Calculations on the (110) surface of Ag1 Cl3 Mg1 [P2$_{1}$/m] (13.1 Å film) with LDA yield an electron affinity of 4.43 eV.
Calculations on Zr4RuRh [P4/mmm] with PBEsol yield a volume of 18.5 Å³ per atom.
Calculations on the (010) surface of O5 Sc2 Sr2 [C2/m] (6.2 Å film) with HISS yield an ionization potential of 5.51 eV.
With PBEsol, we obtain for Ag1 Au1 Co1 Y8 [Cm] a volume of 25.3 Å³ per atom.
With r2SCAN, we obtain for Ge4 Ni3 [C2/m] a volume of 14.0 Å³ per atom.
With LDA, we obtain for the point defect Au$_{\mathrm{Zn}}$ (site 2 of 5) in Mg1 Te6 Zn5 [P3m1] (1 in 15) (remark: doubtful) a computed widest gap near the Fermi level of 0.855 eV.
Calculations on the (110) surface of MgRuRhSi [F-43m] (6.3 Å film) with PBEsol yield a surface energy of 1.97 J/m².
Calculations on the (110) surface of La4YGa5 [P4/mmm] (10.3 Å film) with PBEsol yield a density of states within about 0.2 eV of the Fermi level of 0.696 states/eV per atom.
With LDA, we obtain for the (111) surface of Pd2 Si1 [Fm$\bar{3}$m] (13.1 Å film) a computed band gap of 0.00 eV. Measurements on bulk Pd2 Si1 (P-62m) find a band gap of 0 eV (a metal, no gap).
Calculations on the (010) surface of Al3 Cu1 Ru2 [Cmmm] (18.7 Å film) with PBEsol yield a surface energy of 2.23 J/m².
Calculations on ordered Hf$_{0.5}$Zr$_{0.5}$Si [Amm2] with r2SCAN yield a density of states within about 0.4 eV of the Fermi level of 0.301 states/eV per atom.
Calculations on Ga1 In1 O6 W1 [P$\bar{4}$2$_{1}$m] with PET-OMat-S (machine-learned potential) yield a shear modulus (Hill average) of 82.62 GPa, a Young's modulus (Hill average) of 214.6 GPa, an elastic constant C11 of 230.2 GPa, an elastic constant C12 of 145.8 GPa, an elastic constant C13 of 125.0 GPa and an elastic constant C33 of 367.5 GPa.
Calculations on Bi2 Pd5 Sr1 [Immm] with optB86b-vdW (remark: doubtful: it includes the strain energy of another functional's geometry) yield an energy of formation of -0.36 eV per atom.
Calculations on the (010) surface of Ba3 Ge2 In4 [C2/m] (7.1 Å film) with HISS yield a work function of 3.06 eV.
With PBEsol+DMFT, we obtain for the point defect Mn$_{\mathrm{Fe}}$ (site 1 of 4) in Fe7 Ni6 Pt1 [P4/mmm] (7.14% Mn) a largest lasting moment of a d shell in the paramagnet of 3.108 μB and a largest instantaneous moment of a d shell of 3.390 μB.
Calculations on Co1 Ir2 Ni1 [I4/mmm] with MACE-MPA-0 (machine-learned potential) yield an energy of formation of 0.05 eV per atom.